DFT results

formula  space group  functional  remark  net spin moment [Bohr magnetons per atom]
hcp lutetium  -  HSEsol  -  0.6
layered perovskite Sr2RuO4  I4/mmm  SCAN  -  0.3
Ba3Gd2P4S16  Pbcn  DFT-LDA  in its own antiferromagnetic order  0.0
PrRu4P12  Im-3  revPBE  4f moments left out  0.0